{"formula": "AuIn3As2Te2", "sg": "P-4m2", "case": "+2.25% shear strain between [110] and [001]", "xc": "PBEsol", "strain energy E_s [meV/atom]": 1.280, "tangential stress [GPa]": 0.593}
{"formula": "Al2BP2As", "sg": "P3m1", "case": "-1.5% (10-10) biaxial strain, out-of-plane dimension fixed", "xc": "r²SCAN", "strain energy E_s [meV/atom]": 6.820, "mean in-plane stress σ_∥ (positive = tensile) [GPa]": -4.051}
{"formula": "TeSe2", "sg": "C2", "case": "under uniaxial strain of -1.6% in the [010] direction", "xc": "optPBE-vdW", "remark": "doubtful: it relaxed to a cell whose proportions differ from the given one's by over 8%", "strain energy E_s [meV/atom]": 0.496, "stress along the uniaxial loading direction (positive for tension) [GPa]": -0.307}
{"formula": "TiSiC2", "sg": "R3m", "case": "under uniaxial strain of +1% in the [0001] direction", "xc": "SOGGA", "strain energy E_s [meV/atom]": 1.144, "stress along the uniaxial loading direction (positive for tension) [GPa]": 3.260}
{"formula": "Hf2ZrSSe5", "sg": "Cm", "case": "biaxial ε_∥ = -2%, (001) plane", "xc": "MACE-MPA-0+D3(BJ) (machine-learned potential)", "strain energy E_s [meV/atom]": 8.412, "mean in-plane stress σ_∥ (positive = tensile) [GPa]": -2.985}
{"formula": "tetragonal AgInSe2", "case": "biaxial ε_∥ = +0.5%, (110) plane", "xc": "r²SCAN", "strain energy E_s [meV/atom]": 0.311, "mean in-plane stress σ_∥ (positive = tensile) [GPa]": 0.353}
{"formula": "InSbSeTe2", "sg": "C2/m", "case": "under uniaxial strain of +2% in the [010] direction", "xc": "optB88-vdW", "strain energy E_s [meV/atom]": 1.953, "stress along the uniaxial loading direction (positive for tension) [GPa]": 0.951}
{"formula": "Ti3Co", "sg": "Immm", "case": "+1.5% shear deformation between [100] and [001]", "xc": "CHGNet 0.3.0 (machine-learned potential)", "strain energy E_s [meV/atom]": 0.275, "tangential stress [GPa]": 0.423}